r2SCAN run on Co3 Cu1 Pt2 (P2/m) (remark: without LO-TO splitting) finished: highest optical phonon frequency at Γ = 267 1/cm
PET-MAD-S 1.6 (machine-learned potential) run on Nb2Pt (I4/mcm), +0.8% biaxial strain in the (001) plane finished: lowest q = 0 optical phonon frequency ν_opt (minus sign if imaginary) = 85.64 1/cm
optB86b-vdW run on C2 N4 Nb1 Zr5 (Amm2) (remark: doubtful: it includes the strain energy of another functional's geometry) finished: formation energy from the elements = -1.14 eV/atom
PBEsol run on Mo3Ru2Cu3 (P-4m2) (remark: without LO-TO splitting) finished: highest optical phonon frequency at Γ = 238 1/cm